Computed values

Task: estimate the DFT-r2SCAN result for Ti3Pt2NiSi3 (P3m1, trigonal) (+2% uniaxial strain along [11-20]).
Answer: mean transverse normal strain -0.552 %

Q: What does DFT-r2SCAN give for RhPd4Zn5 (P4/mmm, tetragonal) (+3% uniaxial strain along [001])?
A: The mean transverse normal strain is -1.189 %.

Q: What does DFT-PBEsol give for Ce2AsCl2I (P4mm, tetragonal) (+1% uniaxial strain along [001])?
A: The mean transverse normal strain is -0.278 %.

Q: What does DFT-HSE06 give for tetragonal strontium stannate (I4/mcm, tetragonal) (-2.4% uniaxial strain along [110])?
A: The mean transverse normal strain is 0.584 %.

Q: What does DFT-PBEsol give for lithium nitrate (LiNO3) (R-3c, rhombohedral) (+1.5% uniaxial strain along [1-100])?
A: The mean transverse normal strain is -0.319 %.

Q: What does DFT-r2SCAN give for Ga5Al2As5Sb2 (R3m, rhombohedral) (+1.5% uniaxial strain along [0001])?
A: The mean transverse normal strain is -0.270 %.

Task: estimate the DFT-HSE06 result for CdZrN2 (I41/amd, tetragonal) (+1% uniaxial strain along [001]).
Answer: mean transverse normal strain -0.264 %

Q: What does DFT-r2SCAN give for PtInSi (P4/nmm, tetragonal) (-0.75% uniaxial strain along [110])?
A: The mean transverse normal strain is 0.300 %.

Task: estimate the rev-vdW-DF2 result for Ga4TeSe3 (P63mc) (+0.5% uniaxial strain along [1-100]).
Answer: mean transverse normal strain -0.119 %

Task: estimate the DFT-r2SCAN result for delta-vanadyl phosphate (+2% uniaxial strain along [001]).
Answer: mean transverse normal strain -0.889 %

Task: estimate the DFT-r2SCAN result for Hf2Zr2N3 (R3m, rhombohedral) (+1.6% uniaxial strain along [0001]).
Answer: mean transverse normal strain -0.373 %

Q: What does DFT-r2SCAN give for Hf2RuAl3 (P63/mmc, hexagonal) (+3.6% uniaxial strain along [11-20])?
A: The mean transverse normal strain is -0.856 %.

Task: estimate the DFT-r2SCAN result for 2H-LiTaS2 (P63/mmc, hexagonal) (-1% uniaxial strain along [1-100]).
Answer: mean transverse normal strain 0.215 %

Task: estimate the DFT-r2SCAN result for BaCu3O4 (Cmmm, orthorhombic) (-2.25% uniaxial strain along [100]) (remark: doubtful: the cells may be in different spin or electronic states, so their differences needn't come from the stated change).
Answer: mean transverse normal strain 0.919 %

Task: estimate the DFT-r2SCAN result for Zr6CrSb2 (P-62m, hexagonal) (-0.5% uniaxial strain along [1-100]).
Answer: mean transverse normal strain 0.219 %

Q: What does DFT-r2SCAN give for V5Cr3 (P4/mmm, tetragonal) (+2% uniaxial strain along [110])?
A: The mean transverse normal strain is -0.949 %.